According to PBE, the (001) orthorhombic LaMnSi$_2$ surface (Cmcm) (slab thickness = 4.0 Å) has a density of states within about 0.2 eV of the Fermi level of 0.645 states/eV per atom, a spin polarisation near the Fermi level of -14.00 % and a largest spin moment on one atom of 3.175 μB.
According to PBE, the (100) tetragonal Pt$_2$Si surface (I4/mmm) (slab thickness = 9.8 Å) (remark: doubtful) has a density of states within about 0.2 eV of the Fermi level of 0.430 states/eV per atom.
At the PBE level, a neutral Sc vacancy (site 1 of 2) in orthorhombic Sc$_2$InAl$_3$N$_6$ (Amm2) (calculated in a cell of 24 atoms) (remark: doubtful: the moment doesn't fit the electron count, so bands are partly filled on this k-mesh) shows a net spin moment of the cell of 1.817 μB and a largest spin moment on one atom of 0.391 μB.
According to PBE, a Si-on-Al substitution in A15 V$_3$Al (1 out of 8) has a substitution energy of -1.3 eV.